Simulation summary

Q: What does DFT (PBE) give for Nb2ZrTiO8 (I4/mmm) (remark: doubtful: it includes the strain energy of another functional's geometry)?
A: The energy of mixing from NbZrO4 and NbTiO4 in the P4/mmm structure is -1.958 meV/atom.